Calculated properties

We ran r2SCAN+rVV10 on the (010) face of FeSb2 (iron antimonide) (No. 58) (16.1 Å thick) and found that its net magnetization is 0.46 μB per atom.
We ran rVV10 on niobium replacing silicon (NbSi) in CdI2-type SiS2 (11.1% Nb-doped) (remark: doubtful: the moment doesn't fit the electron count, so bands are partly filled on this k-mesh) and found that its net spin magnetic moment per cell is 0.779 μ_B and its largest single-site spin moment (m_max) is 0.320 μ_B.